Calculated properties

1. cubic double perovskite Ba2CaMoO6, (110) facet, slab thickness = 8.8 Å: DFT-r2SCAN avg. NN distance r_NN 2.119 angstrom, z_max − z_min of the slab's atomic positions 8.465 angstrom, smallest interatomic separation 1.786 angstrom
2. Hf1 Se6 Ta1 V1 [R3], two-dimensional (2D) nanosheet, 2-layer stack: PBE+D3(BJ) avg. NN distance r_NN 2.563 angstrom, thickness t measured between outermost atomic centres 9.267 angstrom, mean interlayer spacing ⟨d⟩ 6.053 angstrom
3. Mo5 W2 [R-3m], (0001) facet, slab thickness = 19.0 Å: DFT-PBEsol avg. NN distance r_NN 2.638 angstrom, z_max − z_min of the slab's atomic positions 17.59 angstrom, smallest interatomic separation 2.457 angstrom
4. cubic BN, (110) facet, slab thickness = 6.4 Å: DFT-r2SCAN avg. NN distance r_NN 1.508 angstrom, z_max − z_min of the slab's atomic positions 5.115 angstrom, smallest interatomic separation 1.454 angstrom